Simulation summary

With BEEF-vdW + harmonic transition-state theory on rescaled rev-vdW-DF2 geometries and vibrations, we obtain for bulkward diffusion of F at ε-TaN(10-11) (N termination) (F coverage 1.2 atoms/nm², from the most stable surface site to the most stable subsurface site up to 2.15 Å deep) (remark: not checked against measurements; rough, as the saddle is mainly a motion of other atoms; the saddle leads to a state with a displaced host atom) a log10 of the rate constant in s⁻¹ (200 °C) of -41.0, a log10 of the rate constant in s⁻¹ (300 °C) of -31.8 and a log10 of the rate constant in s⁻¹ (400 °C) of -25.2.

With r2SCAN+rVV10 + harmonic transition-state theory on rescaled rev-vdW-DF2 geometries and vibrations, we obtain for outward N diffusion at the (0001) facet of ferromagnetic Co (10.5 at./nm² of adsorbed N (5 per simulation cell), weakest-bound atom migrating from the deeper (2.15–4.3 Å) to the shallower (≤ 2.15 Å) subsurface region, most stable site in each, others as surface spectators) (remark: not checked against measurements) a log10 of the rate constant in s⁻¹ (200 °C) of -2.8, a log10 of the rate constant in s⁻¹ (300 °C) of -0.1 and a log10 of the rate constant in s⁻¹ (400 °C) of 1.9.

With BEEF-vdW + harmonic transition-state theory on rescaled rev-vdW-DF2 geometries and vibrations, we obtain for C diffusion into the Ti(0001) surface (C coverage 1.9 atoms/nm², from the most stable surface site to the most stable subsurface site up to 2.15 Å deep) (remark: the same calculation in rev-vdW-DF2 missed its lab check; magnetic, but relaxed without spin) a log10 of the rate constant in s⁻¹ (200 °C) of 11.1, a log10 of the rate constant in s⁻¹ (300 °C) of 11.5 and a log10 of the rate constant in s⁻¹ (400 °C) of 11.7.

With BEEF-vdW + harmonic transition-state theory on rescaled rev-vdW-DF2 geometries and vibrations, we obtain for H in-diffusion at Si-terminated PtSi(011) (axes b < a < c, the most weakly bound atom of an adsorbed layer of 10.1 H atoms/nm² (8 per cell), with the others left on the surface, from its most stable site up to 2.37 Å deep to that 2.37 to 4.73 Å deep, no tunneling) (remark: not checked against measurements) a log10 of the rate constant in s⁻¹ (200 °C) of 8.3, a log10 of the rate constant in s⁻¹ (300 °C) of 9.1 and a log10 of the rate constant in s⁻¹ (400 °C) of 9.7.

With r2SCAN+rVV10 + harmonic transition-state theory on rescaled rev-vdW-DF2 geometries and vibrations, we obtain for P migration toward the interior of rhodium at its stepped (211) surface (areal density 1.4 P nm⁻², inward hop from the lowest-energy on-surface site to the lowest-energy site between 2.15 and 4.3 Å deep) (remark: not checked against measurements; the slab may have a lower magnetic state; a lower route may have been missed) a log10 of the rate constant in s⁻¹ (200 °C) of -32.3, a log10 of the rate constant in s⁻¹ (300 °C) of -24.5 and a log10 of the rate constant in s⁻¹ (400 °C) of -19.0.

With r2SCAN+rVV10 + harmonic transition-state theory on rescaled rev-vdW-DF2 geometries and vibrations, we obtain for outward migration of oxygen at the Ni/Si-terminated (010) surface of NiSi (cell axes b < a < c, 1.7 O per nm², starting at the favoured site 2.15–4.3 Å deep and ending at the favoured site ≤ 2.15 Å deep) (remark: not checked against measurements; metastable, as a structure with a displaced host atom lies lower; rough, as the saddle is mainly a motion of other atoms; the saddle leads to a state with a displaced host atom) a log10 of the rate constant in s⁻¹ (200 °C) of 10.4, a log10 of the rate constant in s⁻¹ (300 °C) of 10.8 and a log10 of the rate constant in s⁻¹ (400 °C) of 11.1.

Calculations on the reaction Ga-O + HF → Ga-F + H-O of one molecule with one Ga-O bond in Ga2O3 (amorphous) (for one representative 1.84 Å Ga–O bond, attacked Ga coordinated by 5 O, leaving O by 3 Ga, at 99° and 129° to the breaking bond) with transition-state theory on r2SCAN+rVV10 (remark: not checked against measurements; a learned potential made the glass; other bonds change too; the search is unsure in glasses with a metal; the attacked bond doesn't fully break; no tunnelling or back reaction) yield a log10 of the rate constant in s⁻¹ (once the molecule is beside the bond, 400 °C) of 2.2, a log10 of the rate per bond in s⁻¹ (in equilibrium with the gas at 1 bar, 400 °C) of 0.4, a log10 of the rate constant in s⁻¹ (once the molecule is beside the bond, 900 °C) of 6.7 and a log10 of the rate per bond in s⁻¹ (in equilibrium with the gas at 1 bar, 900 °C) of 2.6.

With transition-state theory on r2SCAN+rVV10, we obtain for the reaction Si-O + H2S → Si-SH + H-O of one molecule with one Si-O bond in Si42C10O64 model of amorphous silicon oxycarbide containing 9 at.% carbon and no hydrogen (for one representative 1.67 Å Si–O bond, attacked Si coordinated by 3 O and 1 C, leaving O by 2 Si, Si–O–Si angle 131°) (remark: not checked against measurements; the glass is a bond-switching model; other bonds change too; may be several orders of magnitude too high; the highest of 2 saddles; rough, as the saddle's unstable mode wasn't resolved; no tunnelling or back reaction) a log10 of the rate constant in s⁻¹ (once the molecule is beside the bond, 25 °C) of -39.7 and a log10 of the rate per bond in s⁻¹ (in equilibrium with the gas at 1 bar, 25 °C) of -39.8.